Computed values

crystal & system & method & net spin on the atom (in its Voronoi cell) [electrons] & net s spin on the atom (in its PAW sphere) [electrons] & net p spin on the atom (in its PAW sphere) [electrons] & net d spin on the atom (in its PAW sphere) [electrons] \\
\hline
Si (silicon) & iron interstitial, charge 0, spin 1, about Td symmetry, nucleus: Fe with 10 Si at 2.39 to 2.74 Å, part of the defect and with the most spin & HSE06 hybrid DFT & 2.316 & 0.011 & 0.009 & 2.303 \\